| Crystal | Symmetry | Functional | Result |
|---|---|---|---|
| Li2NbO6Ta | R3 | r2SCAN meta-GGA | stiffness matrix element C11 223 GPa; stiffness matrix element C12 59.4 GPa; stiffness matrix element C13 76.7 GPa; stiffness matrix element C33 263 GPa; stiffness matrix element C44 75.3 GPa; stiffness matrix element C14 3.7 GPa |
| NiP4Si3 | I-42m | r2SCAN meta-GGA | stiffness matrix element C11 183 GPa; stiffness matrix element C12 81.6 GPa; stiffness matrix element C13 82.6 GPa; stiffness matrix element C33 186 GPa; stiffness matrix element C44 87.9 GPa; stiffness matrix element C66 87.1 GPa |
| chalcopyrite zinc tin nitride | - | r2SCAN meta-GGA | stiffness matrix element C11 195 GPa; stiffness matrix element C12 127 GPa; stiffness matrix element C13 128 GPa; stiffness matrix element C33 216 GPa; stiffness matrix element C44 104 GPa; stiffness matrix element C66 101 GPa |
| stannite-type Cu2FeGeS4 | - | r2SCAN and PBEsol+U | stiffness matrix element C11 110 GPa; stiffness matrix element C12 74.9 GPa; stiffness matrix element C13 66.2 GPa; stiffness matrix element C33 110 GPa; stiffness matrix element C44 46.5 GPa; stiffness matrix element C66 52.9 GPa |
| LiMnBO3 | P-6 | r2SCAN+U and HSE06 | stiffness matrix element C11 207 GPa; stiffness matrix element C12 77.0 GPa; stiffness matrix element C13 56.5 GPa; stiffness matrix element C33 152 GPa; stiffness matrix element C44 11.4 GPa |
| sodium nitrite | Imm2 | r2SCAN meta-GGA | stiffness matrix element C44 15.0 GPa; stiffness matrix element C55 5.1 GPa; stiffness matrix element C66 9.9 GPa |
| Ge2O7SrTi | C2 | r2SCAN meta-GGA | stiffness matrix element C11 250 GPa; stiffness matrix element C12 74.9 GPa; stiffness matrix element C13 100 GPa; stiffness matrix element C22 146 GPa; stiffness matrix element C23 101 GPa; stiffness matrix element C33 210 GPa |
| MoSSe3W | P-6m2 | r2SCAN+rVV10 and r2SCAN | stiffness matrix element C11 207 GPa; stiffness matrix element C12 47.8 GPa; stiffness matrix element C13 10.9 GPa; stiffness matrix element C33 48.2 GPa; stiffness matrix element C44 15.8 GPa |